Compound; Space group; Method; Result
tetragonal Ga4InN5; I-4m2; GGA-PBEsol; lowest optical-branch frequency at the BZ center (negative for an imaginary mode) 96.05 cm^-1
trigonal Mg2Cd2SeTe3; P3m1; PET-OMat-S (machine-learned potential); "isotropic shear modulus μ (Hill approximation) 13.33 GPa; aggregate Young's modulus Y (VRH) 35.63 GPa; elastic stiffness constant C11 55.55 GPa; elastic stiffness constant C12 30.10 GPa; elastic stiffness constant C13 23.17 GPa; elastic stiffness constant C33 62.16 GPa"